Computed values

[GGA-PBEsol] SnSi3(11-20) surface [R3m], hydrogen-terminated film, 8.1 Å thick: conduction band minimum below the vacuum level = 3.57 eV
[PBE+D3(BJ)] rhombohedral bismuth(III) selenide [R-3m], isolated sheet, N = 2 layers: conduction band minimum below the vacuum level = 5.06 eV